Cd2Hg2S3Te [Pc]
functional: PET-OMat-S (machine-learned potential)
GH: 14.72 GPa
VRH-averaged elastic modulus E: 39.85 GPa
frequency of the highest optical mode at Γ in the computed cell: 261.3 cm^-1
E_mix (ref. Hg4S3Te and Cd4S3Te, both Pmn21): 3.044 meV per atom
Poisson's ratio from the Hill-averaged bulk and shear moduli: 0.353
polycrystalline longitudinal sound velocity: 3.259 km s⁻¹

Ba2Sr2Ti2Te7Se [P1]
functional: PET-OMat-S (machine-learned potential)
GH: 9.94 GPa
VRH-averaged elastic modulus E: 25.74 GPa
frequency of the highest optical mode at Γ in the computed cell: 324.2 cm^-1
Poisson's ratio from the Hill-averaged bulk and shear moduli: 0.295
polycrystalline longitudinal sound velocity: 2.648 km s⁻¹
vt (polycrystal): 1.428 km s⁻¹

Ba3AsCl3 [Pm-3m]
functional: PET-OMAD-S (machine-learned potential)
GH: 15.04 GPa
VRH-averaged elastic modulus E: 38.47 GPa
elastic stiffness constant C11: 70.97 GPa
elastic stiffness constant C12: 8.06 GPa
elastic stiffness constant C44: 8.71 GPa
Poisson's ratio from the Hill-averaged bulk and shear moduli: 0.279

Pt2B [Pnnm]
functional: PET-OMat-S (machine-learned potential)
GH: 51.76 GPa
VRH-averaged elastic modulus E: 144.2 GPa
Poisson's ratio from the Hill-averaged bulk and shear moduli: 0.394
polycrystalline longitudinal sound velocity: 4.205 km s⁻¹
vt (polycrystal): 1.762 km s⁻¹
θD from elastic constants: 250.3 K